Computed values

Q: What does PET-MAD, anharmonic (SCPH), static frequency at 300 K, on a structure that the potential relaxed and DFT didn't give for RbZn2Sb2 (space group I4/mmm) (temperature: 300)?
A: The static ω(Γ) of the lowest optical branch at T = 300 K (SCPH, MLIP) is 58 cm^-1.

Q: What does PET-MAD, anharmonic (SCPH), static frequency at 300 K, on a structure that the potential relaxed and DFT didn't give for InBi$_{3}$ (space group No. 166) (temperature: 300)?
A: The static ω(Γ) of the lowest optical branch at T = 300 K (SCPH, MLIP) is 32 cm^-1.